Relaxed structures from a DFT study of these cases:
- (cyclopentadienyl)indium adsorbed on amorphous HfO2 with 6.7 OH per nm²
- the reaction InCp → In* + C5H5* (InCp = (cyclopentadienyl)indium) on amorphous HfO2 with 6.7 OH per nm²
- the reaction O-H* + InCp → O-In* + CpH (InCp = (cyclopentadienyl)indium) on amorphous HfO2 with 6.7 OH per nm²

They can include metastable forms and reference structures, such as a clean host or a free molecule. Learned potentials proposed many of the starting structures, and made any amorphous part.

A slab (C5H19Hf28InO63), relaxed in r2SCAN+rVV10 with the first 49 atoms held:
116
Lattice="11.0452 0 0 -0.3012 10.8186 0 0 0 32.5" pbc="T T F"
H 3.936 6.808 6
O 4.146 7.474 6.655
H 0.503 1.544 7.021
H 2.618 3.776 7.006
O 1.034 0.885 7.479
O 1.971 3.436 7.627
H 6.892 8.544 7.691
O 1.544 9.102 7.87
O 9.528 8.735 8.066
Hf 3.057 7.979 8.209
H 4.377 10.627 8.22
O 2.018 6.307 8.3
O 4.565 9.685 8.312
O 6.901 8.256 8.61
Hf -0.088 9.996 8.558
O 10.165 4.413 8.75
Hf 2.333 1.742 8.914
O 4.261 1.958 8.916
Hf 1.026 4.792 8.981
H 6.879 6.044 8.958
O 9.872 0.572 9.287
O 6.962 5.309 9.578
O 7.57 2.533 9.751
Hf 8.725 8.243 9.782
O 1.72 0.124 9.932
Hf 5.617 9.168 10.042
O 1.548 3.061 10.13
Hf 8.717 4.309 10.109
O 3.958 7.954 10.117
Hf 5.618 2.347 10.356
O 9.403 6.454 10.39
O 10.53 9.066 10.431
O 5.564 0.263 10.567
Hf 8.797 1.012 10.78
O 7.66 9.826 10.836
O 0.983 5.385 10.872
O 5.046 4.194 10.951
O 6.887 7.56 10.973
O 9.74 2.813 11.216
Hf 6.206 5.764 11.69
O 1.466 8.172 11.661
Hf 0.732 10.249 11.7
Hf -0.152 6.857 11.828
Hf 0.517 3.438 11.92
O 7.726 4.499 11.956
O 4.279 2.08 12.061
O 6.846 1.814 12.203
Hf 3.387 7.977 12.179
O 5.192 9.052 12.168
O 9.96 0.163 12.26
O 0.981 1.479 12.339
O 4.174 6.113 12.33
O 2.795 10.177 12.547
Hf 5.153 0.3 12.636
O 10.298 5.038 12.596
Hf 7.385 8.697 12.746
Hf 4.026 4.003 12.769
O 9.409 8.091 12.791
O 2.087 3.877 13.162
O 6.739 6.885 13.469
O 6.69 10.458 13.491
Hf 7.484 3.126 13.601
O 5.776 4.242 13.606
O 0.449 9.907 13.73
O 0.392 6.872 13.92
Hf 10.789 1.065 13.986
O -0.071 3.155 14.23
O 3.019 8.112 14.241
O 8.859 1.722 14.252
O 4.428 0.154 14.528
Hf 10.229 5.15 14.581
O 8.287 4.692 14.803
Hf 10.162 8.591 14.754
O 7.951 8.767 14.835
Hf 2.249 10.086 14.761
H 5.804 4.867 14.914
O 3.21 5.199 15.018
Hf 7.911 0.131 15.145
O 1.565 1.227 15.074
O 6.565 1.864 15.092
Hf 1.865 3.334 15.165
O 3.893 2.85 15.284
Hf 7.423 6.695 15.381
Hf 1.938 6.8 15.378
O 9.633 10.525 15.406
O 9.465 6.835 15.624
O 0.756 5.05 15.82
O 5.89 5.31 15.833
O 0.995 8.622 15.861
Hf 4.924 1.334 16.087
H 8.139 2.869 16.741
O 3.108 10.692 16.708
O 6.222 10.678 16.689
Hf 4.21 4.68 16.808
O 6.633 7.654 16.947
H 6.125 9.745 16.964
O 2.969 6.465 17.166
O 2.387 3.568 17.251
H 2.507 10.743 17.458
O 5.132 2.834 17.584
H 6.071 7.143 17.551
C 8.578 2.812 17.728
H 1.718 4.107 17.691
H 9.977 4.556 17.729
H 3.174 6.926 17.983
In 10.748 1.33 18.108
H 5.908 2.901 18.154
C 9.542 3.713 18.25
O 4.933 5.563 18.474
H 7.539 1.075 18.676
C 8.239 1.895 18.76
H 5.597 5.173 19.046
C 9.793 3.355 19.595
C 8.994 2.234 19.909
H 10.467 3.862 20.27
H 8.956 1.727 20.863

A slab (C5H19Hf28InO63), relaxed in r2SCAN+rVV10 with the first 49 atoms held:
116
Lattice="11.0452 0 0 -0.3012 10.8186 0 0 0 32.5" pbc="T T F"
H 3.936 6.808 6
O 4.146 7.474 6.655
H 0.503 1.544 7.021
H 2.618 3.776 7.006
O 1.034 0.885 7.479
O 1.971 3.436 7.627
H 6.892 8.544 7.691
O 1.544 9.102 7.87
O 9.528 8.735 8.066
Hf 3.057 7.979 8.209
H 4.377 10.627 8.22
O 2.018 6.307 8.3
O 4.565 9.685 8.312
O 6.901 8.256 8.61
Hf -0.088 9.996 8.558
O 10.165 4.413 8.75
Hf 2.333 1.742 8.914
O 4.261 1.958 8.916
Hf 1.026 4.792 8.981
H 6.879 6.044 8.958
O 9.872 0.572 9.287
O 6.962 5.309 9.578
O 7.57 2.533 9.751
Hf 8.725 8.243 9.782
O 1.72 0.124 9.932
Hf 5.617 9.168 10.042
O 1.548 3.061 10.13
Hf 8.717 4.309 10.109
O 3.958 7.954 10.117
Hf 5.618 2.347 10.356
O 9.403 6.454 10.39
O 10.53 9.066 10.431
O 5.564 0.263 10.567
Hf 8.797 1.012 10.78
O 7.66 9.826 10.836
O 0.983 5.385 10.872
O 5.046 4.194 10.951
O 6.887 7.56 10.973
O 9.74 2.813 11.216
Hf 6.206 5.764 11.69
O 1.466 8.172 11.661
Hf 0.732 10.249 11.7
Hf -0.152 6.857 11.828
Hf 0.517 3.438 11.92
O 7.726 4.499 11.956
O 4.279 2.08 12.061
O 6.846 1.814 12.203
Hf 3.387 7.977 12.179
O 5.192 9.052 12.168
O 9.959 0.163 12.261
O 0.981 1.478 12.339
O 4.169 6.112 12.328
Hf 5.156 0.3 12.637
O 10.298 5.037 12.592
O 2.796 10.179 12.55
Hf 7.382 8.695 12.749
Hf 4.023 4.001 12.768
O 9.407 8.089 12.799
O 2.084 3.875 13.163
O 6.727 6.89 13.467
O 6.693 10.457 13.499
Hf 7.479 3.127 13.605
O 5.773 4.247 13.601
O 0.451 9.903 13.729
O 0.392 6.865 13.919
Hf 10.788 1.061 13.988
O -0.073 3.156 14.232
O 3.02 8.114 14.242
O 8.861 1.729 14.262
O 4.432 0.157 14.53
Hf 10.229 5.148 14.575
O 8.279 4.716 14.776
Hf 10.163 8.596 14.757
O 7.943 8.756 14.846
Hf 2.252 10.092 14.76
H 5.783 4.886 14.898
O 3.199 5.202 15.018
O 1.566 1.226 15.07
O 6.564 1.87 15.089
Hf 7.913 0.136 15.153
Hf 1.863 3.327 15.164
O 3.895 2.856 15.269
Hf 7.43 6.697 15.381
Hf 1.937 6.806 15.373
O 9.629 10.519 15.389
O 9.478 6.831 15.64
O 0.751 5.05 15.83
O 5.869 5.327 15.819
O 0.992 8.621 15.862
Hf 4.928 1.345 16.087
H 9.519 2.952 16.516
O 3.117 10.693 16.707
O 6.239 10.719 16.712
Hf 4.196 4.684 16.803
O 6.709 7.588 17.011
H 6.143 9.808 17.042
O 2.399 3.538 17.244
O 2.967 6.469 17.164
H 7.422 4.389 17.329
C 9.309 3.229 17.54
H 2.525 10.735 17.463
O 5.128 2.845 17.583
H 6.136 7.079 17.607
H 1.725 4.02 17.739
C 8.186 3.979 17.975
H 3.155 6.921 17.99
H 5.924 2.925 18.124
O 4.924 5.55 18.479
In 10.227 5.555 18.456
H 10.946 2.243 18.683
C 10.049 2.847 18.684
H 5.513 5.098 19.086
C 8.232 4.04 19.395
C 9.379 3.342 19.826
H 7.532 4.555 20.039
H 9.693 3.211 20.851

A slab (C5H19Hf28InO63), relaxed in r2SCAN+rVV10 with the first 49 atoms held:
116
Lattice="11.0452 0 0 -0.3012 10.8186 0 0 0 32.5" pbc="T T F"
H 3.936 6.808 6
O 4.146 7.474 6.655
H 0.503 1.544 7.021
H 2.618 3.776 7.006
O 1.034 0.885 7.479
O 1.971 3.436 7.627
H 6.892 8.544 7.691
O 1.544 9.102 7.87
O 9.528 8.735 8.066
Hf 3.057 7.979 8.209
H 4.377 10.627 8.22
O 2.018 6.307 8.3
O 4.565 9.685 8.312
O 6.901 8.256 8.61
Hf -0.088 9.996 8.558
O 10.165 4.413 8.75
Hf 2.333 1.742 8.914
O 4.261 1.958 8.916
Hf 1.026 4.792 8.981
H 6.879 6.044 8.958
O 9.872 0.572 9.287
O 6.962 5.309 9.578
O 7.57 2.533 9.751
Hf 8.725 8.243 9.782
O 1.72 0.124 9.932
Hf 5.617 9.168 10.042
O 1.548 3.061 10.13
Hf 8.717 4.309 10.109
O 3.958 7.954 10.117
Hf 5.618 2.347 10.356
O 9.403 6.454 10.39
O 10.53 9.066 10.431
O 5.564 0.263 10.567
Hf 8.797 1.012 10.78
O 7.66 9.826 10.836
O 0.983 5.385 10.872
O 5.046 4.194 10.951
O 6.887 7.56 10.973
O 9.74 2.813 11.216
Hf 6.206 5.764 11.69
O 1.466 8.172 11.661
Hf 0.732 10.249 11.7
Hf -0.152 6.857 11.828
Hf 0.517 3.438 11.92
O 7.726 4.499 11.956
O 4.279 2.08 12.061
O 6.846 1.814 12.203
Hf 3.387 7.977 12.179
O 5.192 9.052 12.168
O 9.954 0.168 12.267
O 0.981 1.479 12.342
O 4.172 6.113 12.33
O 2.795 10.179 12.549
Hf 5.153 0.299 12.636
O 10.299 5.039 12.593
Hf 7.385 8.696 12.744
Hf 4.026 3.999 12.771
O 9.409 8.091 12.794
O 2.084 3.887 13.16
O 6.734 6.888 13.466
O 6.693 10.46 13.483
Hf 7.484 3.129 13.603
O 5.779 4.248 13.599
O 0.45 9.907 13.73
O 0.394 6.871 13.922
Hf 10.79 1.065 13.994
O -0.071 3.158 14.233
O 3.015 8.112 14.244
O 8.862 1.733 14.278
O 4.438 0.142 14.531
Hf 10.233 5.157 14.578
O 8.29 4.705 14.789
Hf 10.159 8.598 14.756
O 7.942 8.764 14.835
Hf 2.251 10.089 14.762
H 5.793 4.878 14.897
O 3.2 5.209 15.024
Hf 7.909 0.127 15.139
O 1.568 1.228 15.075
O 6.563 1.867 15.083
O 3.895 2.854 15.243
Hf 1.865 3.334 15.16
Hf 7.422 6.695 15.378
Hf 1.931 6.805 15.383
O 9.627 10.521 15.399
O 9.467 6.84 15.627
O 0.745 5.047 15.834
O 5.879 5.322 15.817
O 0.993 8.626 15.864
Hf 4.923 1.352 16.075
H 8.765 2.976 16.707
O 3.116 10.701 16.708
O 6.25 10.713 16.714
Hf 4.208 4.696 16.807
O 6.662 7.634 16.97
H 6.144 9.787 17.001
O 2.384 3.577 17.241
O 2.95 6.462 17.186
H 2.513 10.768 17.454
O 5.082 2.844 17.579
H 1.722 4.156 17.636
H 6.088 7.116 17.558
C 8.498 3.275 17.712
H 8.907 5.473 17.697
H 3.178 6.943 17.984
H 5.833 2.908 18.184
C 8.542 4.597 18.218
O 4.969 5.581 18.455
H 7.806 1.369 18.646
C 7.979 2.433 18.729
H 5.72 5.193 18.916
C 8.046 4.576 19.545
In 10.328 3.241 19.563
C 7.694 3.241 19.861
H 7.95 5.433 20.197
H 7.276 2.897 20.797

A slab (C5H19Hf28InO63), relaxed in r2SCAN+rVV10 with the first 49 atoms held:
116
Lattice="11.0452 0 0 -0.3012 10.8186 0 0 0 32.5" pbc="T T F"
H 3.936 6.808 6
O 4.146 7.474 6.655
H 0.503 1.544 7.021
H 2.618 3.776 7.006
O 1.034 0.885 7.479
O 1.971 3.436 7.627
H 6.892 8.544 7.691
O 1.544 9.102 7.87
O 9.528 8.735 8.066
Hf 3.057 7.979 8.209
H 4.377 10.627 8.22
O 2.018 6.307 8.3
O 4.565 9.685 8.312
O 6.901 8.256 8.61
Hf -0.088 9.996 8.558
O 10.165 4.413 8.75
Hf 2.333 1.742 8.914
O 4.261 1.958 8.916
Hf 1.026 4.792 8.981
H 6.879 6.044 8.958
O 9.872 0.572 9.287
O 6.962 5.309 9.578
O 7.57 2.533 9.751
Hf 8.725 8.243 9.782
O 1.72 0.124 9.932
Hf 5.617 9.168 10.042
O 1.548 3.061 10.13
Hf 8.717 4.309 10.109
O 3.958 7.954 10.117
Hf 5.618 2.347 10.356
O 9.403 6.454 10.39
O 10.53 9.066 10.431
O 5.564 0.263 10.567
Hf 8.797 1.012 10.78
O 7.66 9.826 10.836
O 0.983 5.385 10.872
O 5.046 4.194 10.951
O 6.887 7.56 10.973
O 9.74 2.813 11.216
Hf 6.206 5.764 11.69
O 1.466 8.172 11.661
Hf 0.732 10.249 11.7
Hf -0.152 6.857 11.828
Hf 0.517 3.438 11.92
O 7.726 4.499 11.956
O 4.279 2.08 12.061
O 6.846 1.814 12.203
Hf 3.387 7.977 12.179
O 5.192 9.052 12.168
O 9.957 0.17 12.262
O 0.982 1.479 12.34
O 4.168 6.114 12.326
Hf 5.161 0.302 12.638
O 10.295 5.038 12.591
O 2.794 10.181 12.552
Hf 4.023 4.002 12.764
O 9.403 8.095 12.809
Hf 7.38 8.684 12.756
O 2.084 3.885 13.159
O 6.736 6.876 13.464
O 6.697 10.451 13.497
Hf 7.477 3.125 13.601
O 5.778 4.26 13.587
O 0.447 9.906 13.73
O 0.401 6.866 13.914
Hf 10.787 1.064 13.988
O -0.073 3.154 14.223
O 3.017 8.115 14.245
O 8.856 1.728 14.276
O 4.437 0.136 14.534
Hf 10.24 5.149 14.575
O 8.288 4.702 14.808
Hf 10.159 8.599 14.768
Hf 2.248 10.087 14.76
H 5.754 4.911 14.871
O 7.915 8.739 14.881
O 6.53 1.87 15.031
O 3.194 5.221 15.012
O 1.572 1.23 15.068
Hf 7.907 0.137 15.152
Hf 1.86 3.333 15.157
O 3.903 2.889 15.252
Hf 7.462 6.645 15.375
Hf 1.927 6.809 15.377
O 9.617 10.518 15.381
O 9.491 6.828 15.615
O 0.75 5.044 15.823
O 5.849 5.343 15.795
O 0.99 8.629 15.86
Hf 4.909 1.36 16.062
O 3.121 10.703 16.711
O 6.564 0.045 16.753
Hf 4.188 4.698 16.791
O 2.37 3.584 17.235
O 2.971 6.475 17.171
O 6.912 7.345 17.177
H 6.198 10.115 17.366
H 2.524 10.766 17.463
O 5.048 2.835 17.583
H 1.692 4.134 17.644
H 6.213 6.883 17.677
H 3.142 6.93 17.999
H 5.401 2.801 18.473
O 4.959 5.547 18.468
In 8.32 8.715 18.801
H 5.059 9.333 18.82
H 5.637 5.133 19.004
H 6.799 0.686 19.556
C 5.853 9.366 19.558
C 6.579 10.512 19.977
H 5.854 7.278 20.319
C 6.265 8.276 20.361
C 7.424 10.132 21.038
C 7.237 8.755 21.275
H 8.114 10.778 21.56
H 7.731 8.169 22.037

A slab (C5H19Hf28InO63), relaxed in r2SCAN+rVV10 with the first 49 atoms held:
116
Lattice="11.0452 0 0 -0.3012 10.8186 0 0 0 32.5" pbc="T T F"
H 3.936 6.808 6
O 4.146 7.474 6.655
H 0.503 1.544 7.021
H 2.618 3.776 7.006
O 1.034 0.885 7.479
O 1.971 3.436 7.627
H 6.892 8.544 7.691
O 1.544 9.102 7.87
O 9.528 8.735 8.066
Hf 3.057 7.979 8.209
H 4.377 10.627 8.22
O 2.018 6.307 8.3
O 4.565 9.685 8.312
O 6.901 8.256 8.61
Hf -0.088 9.996 8.558
O 10.165 4.413 8.75
Hf 2.333 1.742 8.914
O 4.261 1.958 8.916
Hf 1.026 4.792 8.981
H 6.879 6.044 8.958
O 9.872 0.572 9.287
O 6.962 5.309 9.578
O 7.57 2.533 9.751
Hf 8.725 8.243 9.782
O 1.72 0.124 9.932
Hf 5.617 9.168 10.042
O 1.548 3.061 10.13
Hf 8.717 4.309 10.109
O 3.958 7.954 10.117
Hf 5.618 2.347 10.356
O 9.403 6.454 10.39
O 10.53 9.066 10.431
O 5.564 0.263 10.567
Hf 8.797 1.012 10.78
O 7.66 9.826 10.836
O 0.983 5.385 10.872
O 5.046 4.194 10.951
O 6.887 7.56 10.973
O 9.74 2.813 11.216
Hf 6.206 5.764 11.69
O 1.466 8.172 11.661
Hf 0.732 10.249 11.7
Hf -0.152 6.857 11.828
Hf 0.517 3.438 11.92
O 7.726 4.499 11.956
O 4.279 2.08 12.061
O 6.846 1.814 12.203
Hf 3.387 7.977 12.179
O 5.192 9.052 12.168
O 9.965 0.163 12.251
O 0.984 1.479 12.337
O 4.176 6.113 12.331
O 2.797 10.168 12.543
Hf 5.168 0.302 12.635
O 10.292 5.04 12.589
Hf 4.028 4.002 12.765
O 9.401 8.09 12.794
Hf 7.379 8.706 12.756
O 2.089 3.878 13.16
O 6.734 6.887 13.471
O 6.689 10.462 13.524
Hf 7.48 3.122 13.613
O 5.773 4.243 13.611
O 0.451 9.895 13.722
O 0.39 6.866 13.918
Hf 10.783 1.061 13.983
O 8.851 1.716 14.241
O -0.076 3.156 14.211
O 3.014 8.107 14.245
O 4.4 0.179 14.512
Hf 10.221 5.15 14.572
Hf 10.152 8.587 14.747
Hf 2.24 10.081 14.745
O 8.281 4.69 14.81
H 5.802 4.858 14.925
O 7.937 8.756 14.852
O 3.196 5.206 15.017
O 1.575 1.228 15.056
O 6.561 1.875 15.12
Hf 7.926 0.141 15.19
Hf 1.856 3.322 15.151
O 3.898 2.869 15.294
Hf 7.416 6.695 15.379
Hf 1.922 6.802 15.376
O 9.637 10.505 15.351
O 9.456 6.829 15.623
O 0.736 5.041 15.822
O 5.883 5.299 15.848
O 0.985 8.615 15.865
Hf 4.912 1.313 16.076
O 6.126 10.62 16.639
O 3.095 10.659 16.699
Hf 4.182 4.665 16.79
H 6.02 9.678 16.872
O 6.615 7.644 16.958
H 10.208 3.309 17.128
O 2.34 3.586 17.248
O 2.95 6.443 17.176
H 7.805 2.165 17.409
H 2.496 10.654 17.449
C 10.024 2.322 17.53
H 6.027 7.129 17.531
O 5.032 2.784 17.617
H 1.673 4.182 17.609
C 8.751 1.706 17.665
C 11.002 1.424 18.019
H 1.022 1.605 18.015
H 3.166 6.903 17.991
C 8.952 0.425 18.255
C 10.34 0.256 18.466
H 5.26 2.775 18.547
O 4.907 5.508 18.492
H 7.882 10.521 18.48
H 10.513 10.183 18.848
H 5.68 5.173 18.95
In 9.595 2.162 20.097

A slab (H13Hf28InO63), relaxed in r2SCAN+rVV10 with the first 49 atoms held:
105
Lattice="11.0452 0 0 -0.3012 10.8186 0 0 0 32.5" pbc="T T F"
H 3.936 6.808 6
O 4.147 7.473 6.655
H 0.503 1.544 7.021
H 2.618 3.776 7.005
O 1.034 0.885 7.479
O 1.971 3.436 7.627
H 6.892 8.544 7.691
O 1.544 9.102 7.869
O 9.528 8.735 8.066
Hf 3.057 7.979 8.209
H 4.377 10.627 8.22
O 2.018 6.307 8.3
O 4.565 9.685 8.312
O 6.901 8.257 8.61
Hf -0.088 9.996 8.559
O 10.165 4.413 8.75
Hf 2.333 1.742 8.914
O 4.261 1.958 8.916
Hf 1.026 4.792 8.981
H 6.879 6.044 8.958
O 9.872 0.572 9.287
O 6.962 5.309 9.578
O 7.571 2.533 9.751
Hf 8.725 8.243 9.782
O 1.72 0.124 9.932
Hf 5.617 9.168 10.042
O 1.548 3.061 10.13
Hf 8.717 4.309 10.109
O 3.958 7.954 10.117
Hf 5.618 2.347 10.356
O 9.403 6.454 10.389
O 10.53 9.066 10.431
O 5.564 0.263 10.567
Hf 8.797 1.012 10.78
O 7.66 9.826 10.836
O 0.983 5.385 10.872
O 5.046 4.194 10.951
O 6.887 7.56 10.973
O 9.74 2.813 11.216
Hf 6.206 5.764 11.69
O 1.466 8.172 11.661
Hf 0.733 10.249 11.7
Hf -0.152 6.857 11.828
Hf 0.517 3.438 11.92
O 7.726 4.499 11.956
O 4.279 2.079 12.061
O 6.846 1.814 12.203
Hf 3.387 7.977 12.179
O 5.192 9.052 12.168
O 9.969 0.162 12.254
O 0.994 1.483 12.345
O 4.181 6.117 12.341
O 2.795 10.18 12.546
Hf 5.146 0.298 12.639
O 10.292 5.044 12.596
Hf 7.383 8.701 12.745
Hf 4.042 3.978 12.815
O 9.412 8.096 12.799
O 2.08 3.942 13.146
O 6.741 6.892 13.471
O 6.692 10.464 13.491
Hf 7.504 3.131 13.583
O 5.812 4.281 13.614
O 0.458 9.908 13.733
O 0.404 6.874 13.921
Hf 10.782 1.056 13.982
O -0.075 3.151 14.195
O 8.863 1.723 14.25
O 3.019 8.123 14.252
O 4.441 0.15 14.526
Hf 10.241 5.157 14.579
O 8.302 4.698 14.817
Hf 10.164 8.61 14.754
O 7.945 8.768 14.839
Hf 2.271 10.101 14.76
H 5.87 4.823 14.931
O 3.875 2.863 15.044
O 3.243 5.257 15.023
Hf 7.901 0.146 15.144
O 1.55 1.227 15.078
O 6.585 1.91 15.09
Hf 1.853 3.298 15.106
Hf 7.452 6.711 15.37
Hf 1.924 6.817 15.375
O 9.621 10.526 15.393
O 9.483 6.845 15.616
O 0.77 5.031 15.805
O 5.946 5.255 15.874
O 1.003 8.627 15.872
Hf 4.916 1.428 16.077
O 3.109 10.767 16.707
O 6.219 10.77 16.703
Hf 4.163 4.676 16.761
O 6.686 7.618 16.968
H 6.092 9.861 17.023
O 2.386 3.536 17.191
O 2.901 6.421 17.237
H 2.786 0.058 17.43
O 5.103 2.928 17.422
H 1.685 4.098 17.546
H 6.162 7.088 17.589
In 7.082 3.877 17.859
H 3.091 7.016 17.965
O 5.262 5.501 18.363
H 4.98 5.461 19.28

A slab (H13Hf28InO63), relaxed in r2SCAN+rVV10 with the first 49 atoms held:
105
Lattice="11.0452 0 0 -0.3012 10.8186 0 0 0 32.5" pbc="T T F"
H 3.936 6.808 6
O 4.146 7.474 6.655
H 0.503 1.544 7.021
H 2.618 3.776 7.005
O 1.034 0.885 7.479
O 1.971 3.436 7.627
H 6.892 8.544 7.691
O 1.544 9.102 7.87
O 9.528 8.735 8.066
Hf 3.057 7.979 8.209
H 4.377 10.627 8.22
O 2.018 6.307 8.3
O 4.565 9.685 8.312
O 6.901 8.256 8.61
Hf -0.088 9.996 8.558
O 10.165 4.413 8.75
Hf 2.333 1.742 8.914
O 4.261 1.958 8.916
Hf 1.026 4.792 8.981
H 6.879 6.044 8.958
O 9.872 0.572 9.287
O 6.962 5.309 9.578
O 7.57 2.533 9.751
Hf 8.725 8.243 9.782
O 1.72 0.124 9.932
Hf 5.617 9.168 10.042
O 1.548 3.061 10.13
Hf 8.717 4.309 10.109
O 3.958 7.954 10.117
Hf 5.618 2.347 10.356
O 9.403 6.454 10.39
O 10.53 9.066 10.431
O 5.564 0.263 10.567
Hf 8.797 1.012 10.78
O 7.66 9.826 10.836
O 0.983 5.385 10.872
O 5.046 4.194 10.951
O 6.887 7.56 10.973
O 9.74 2.813 11.216
Hf 6.206 5.764 11.69
O 1.466 8.172 11.661
Hf 0.732 10.249 11.7
Hf -0.152 6.857 11.828
Hf 0.517 3.438 11.92
O 7.726 4.499 11.956
O 4.279 2.08 12.061
O 6.846 1.814 12.203
Hf 3.387 7.977 12.179
O 5.192 9.052 12.168
O 9.961 0.16 12.261
O 0.986 1.479 12.341
O 4.176 6.114 12.337
O 2.794 10.177 12.547
Hf 5.151 0.3 12.642
O 10.293 5.041 12.595
Hf 7.389 8.701 12.74
Hf 4.037 3.99 12.793
O 9.414 8.093 12.795
O 2.085 3.906 13.147
O 6.746 6.889 13.467
O 6.696 10.46 13.483
Hf 7.483 3.131 13.605
O 5.791 4.278 13.622
O 0.457 9.903 13.733
O 0.401 6.868 13.918
Hf 10.785 1.057 13.985
O -0.074 3.153 14.209
O 3.023 8.112 14.244
O 8.864 1.729 14.259
O 4.434 0.146 14.529
Hf 10.229 5.154 14.579
O 8.285 4.705 14.814
Hf 10.167 8.602 14.755
O 7.949 8.766 14.832
Hf 2.266 10.094 14.76
H 5.807 4.912 14.939
O 3.215 5.204 15.021
Hf 7.909 0.138 15.136
O 1.561 1.223 15.072
O 6.569 1.875 15.072
Hf 1.851 3.308 15.126
O 3.889 2.862 15.165
Hf 7.438 6.706 15.365
Hf 1.936 6.8 15.363
O 9.628 10.522 15.394
O 9.472 6.842 15.619
O 0.752 5.04 15.816
O 5.879 5.351 15.869
O 1.004 8.608 15.872
Hf 4.937 1.377 16.1
O 3.112 10.726 16.712
O 6.245 10.73 16.707
Hf 4.189 4.593 16.755
O 6.68 7.694 16.954
H 6.146 9.803 16.995
O 2.345 3.547 17.213
O 2.996 6.439 17.177
H 2.789 0.014 17.435
O 5.067 2.829 17.514
H 6.09 7.175 17.509
H 1.662 4.135 17.559
H 2.909 6.904 18.01
O 4.949 5.177 18.634
H 4.834 5.984 19.138
In 6.151 3.35 19.324

A slab (C5H19Hf28InO63), relaxed in r2SCAN+rVV10 with the first 49 atoms held:
116
Lattice="11.0452 0 0 -0.3012 10.8186 0 0 0 32.5" pbc="T T F"
H 3.936 6.808 6
O 4.147 7.473 6.655
H 0.503 1.544 7.021
H 2.618 3.776 7.005
O 1.034 0.885 7.479
O 1.971 3.436 7.627
H 6.892 8.544 7.691
O 1.544 9.102 7.869
O 9.528 8.735 8.066
Hf 3.057 7.979 8.209
H 4.377 10.627 8.22
O 2.018 6.307 8.3
O 4.565 9.685 8.312
O 6.901 8.257 8.61
Hf -0.088 9.996 8.559
O 10.165 4.413 8.75
Hf 2.333 1.742 8.914
O 4.261 1.958 8.916
Hf 1.026 4.792 8.981
H 6.879 6.044 8.958
O 9.872 0.572 9.287
O 6.962 5.309 9.578
O 7.571 2.533 9.751
Hf 8.725 8.243 9.782
O 1.72 0.124 9.932
Hf 5.617 9.168 10.042
O 1.548 3.061 10.13
Hf 8.717 4.309 10.109
O 3.958 7.954 10.117
Hf 5.618 2.347 10.356
O 9.403 6.454 10.389
O 10.53 9.066 10.431
O 5.564 0.263 10.567
Hf 8.797 1.012 10.78
O 7.66 9.826 10.836
O 0.983 5.385 10.872
O 5.046 4.194 10.951
O 6.887 7.56 10.973
O 9.74 2.813 11.216
Hf 6.206 5.764 11.69
O 1.466 8.172 11.661
Hf 0.733 10.249 11.7
Hf -0.152 6.857 11.828
Hf 0.517 3.438 11.92
O 7.726 4.499 11.956
O 4.279 2.079 12.061
O 6.846 1.814 12.203
Hf 3.387 7.977 12.179
O 5.192 9.052 12.168
O 9.96 0.163 12.26
O 0.981 1.479 12.34
O 4.169 6.112 12.329
O 2.796 10.18 12.549
Hf 5.156 0.3 12.637
O 10.298 5.037 12.593
Hf 7.383 8.695 12.749
Hf 4.023 4.001 12.768
O 9.407 8.088 12.799
O 2.084 3.876 13.163
O 6.727 6.89 13.468
O 6.693 10.456 13.499
Hf 7.48 3.127 13.606
O 5.773 4.247 13.6
O 0.452 9.903 13.729
O 0.392 6.866 13.92
Hf 10.789 1.061 13.988
O -0.073 3.156 14.233
O 3.02 8.114 14.243
O 8.861 1.729 14.26
O 4.432 0.157 14.53
Hf 10.23 5.148 14.576
O 8.279 4.715 14.776
Hf 10.164 8.596 14.757
O 7.944 8.756 14.846
Hf 2.253 10.092 14.761
H 5.784 4.885 14.898
O 3.2 5.203 15.018
O 1.566 1.226 15.071
O 6.564 1.87 15.088
Hf 7.914 0.136 15.153
Hf 1.863 3.328 15.165
O 3.895 2.856 15.269
Hf 7.43 6.696 15.381
Hf 1.938 6.806 15.375
O 9.629 10.52 15.389
O 9.477 6.831 15.64
O 0.752 5.05 15.83
O 5.871 5.325 15.819
O 0.993 8.621 15.862
Hf 4.929 1.345 16.088
H 9.556 2.936 16.528
O 3.117 10.695 16.707
O 6.238 10.718 16.711
Hf 4.197 4.684 16.804
O 6.706 7.589 17.009
H 6.142 9.807 17.04
O 2.4 3.538 17.245
O 2.969 6.469 17.165
H 7.433 4.357 17.304
C 9.329 3.219 17.548
H 2.524 10.739 17.462
O 5.13 2.846 17.583
H 6.134 7.078 17.604
H 1.725 4.02 17.74
C 8.194 3.961 17.962
H 3.158 6.923 17.99
H 5.923 2.925 18.127
O 4.929 5.552 18.477
In 10.218 5.562 18.468
H 10.962 2.257 18.718
C 10.06 2.853 18.703
H 5.527 5.102 19.077
C 8.222 4.035 19.381
C 9.371 3.351 19.832
H 7.511 4.549 20.014
H 9.674 3.232 20.862
